According to rVV10, orthorhombic C$_3$H$_{20}$N$_4$S$_{10}$ (Fmm2) (at p = 0.5 GPa) has a lowest optical phonon at the zone centre (negative if imaginary) of 18.22 cm⁻¹. According to r²SCAN, orthorhombic GaZnPdIr$_2$FeTi$_2$ (I2$_1$2$_1$2$_1$) (+1.2% [100] uniaxial strain) has a density of states within about 0.4 eV of the Fermi level of 0.390 states/eV per atom, a spin polarisation near the Fermi level of 2.43 %, a largest spin moment on one atom of 1.350 μB, an energy relative to the unstrained cell of 1.254 meV/atom and a uniaxial stress, positive in tension of 1.978 GPa. According to MS2, monoclinic GaAl$_3$O$_4$ (C2) ((001) biaxial strain, ε = +1%) (remark: doubtful) has an electron effective mass of 0.92 m_e. At the rVV10 level, monoclinic C$_2$N$_2$O$_6$S$_2$ (C2/c) (at p = 6 GPa) (remark: without LO-TO splitting) shows a highest zone-center phonon of 1651 cm-1. At the r²SCAN level, GePb4C4Sn (I-4) shows a formation energy of 1.10 eV/atom. According to r²SCAN, orthorhombic Al$_5$CdIr$_6$ (Cmmm) has a volume of 14.0 Å³/atom. At the PBEsol level, orthorhombic Ga$_4$CoIrSc$_2$ (Amm2) shows a formation energy of -0.65 eV/atom. According to HSE06, LiNbO3-type ZnGeO3 (R3c) (at 1.5 GPa) has an electron effective mass of 0.27 m_e. According to PBEsol, tetragonal Rh$_4$Fe$_3$Si (I4/mmm) (remark: doubtful: it relaxed to a cell whose proportions differ from the given one's by over 8%) has a volume of 12.7 Å³/atom. At the HSE06 level, orthorhombic In$_2$Ga$_2$B$_2$AsSb$_5$ (Pmm2) (at p = 3 GPa) shows a calculated band gap of 0.48 eV. According to r²SCAN, InBiSe2 (Pm) has a calculated band gap of 0.00 eV. At the HSE06 level, cubic FeMoV$_6$ (Pm-3) (remark: doubtful: it includes the strain energy of another functional's geometry) shows a formation energy of 0.15 eV/atom.